{"compound": "HfO2(-111) (monoclinic, clean surface)", "system": "one impact of a neutral 5 eV O atom, incident along the normal, aimed at a point 0.1 Å from the highest Hf atom, on a line that passes 1.69 Å from O at the top and 0.10 Å from Hf 0.9 Å below the top, slab at 0 K", "method": "PBEsol molecular dynamics", "remark": "not checked against measurements; one trajectory, not a mean", "kinetic energy retained by the reflected oxygen [eV]": 1.64, "reflected O energy as a percentage of its incident energy [%]": 32.7}